## Si: silicon with 2 Si added, structure 943310
r²SCAN results
energy relative to the initial configuration: -2.17 eV